DFT results

According to r2SCAN+D3(BJ), α-Al(311) (8.5 Å film) (remark: doubtful: it includes the strain energy of another functional's geometry) has a surface formation energy of 1.36 J m⁻². Experiment gives Al (fcc, Fm-3m) a mean surface energy of 1.14 J/m².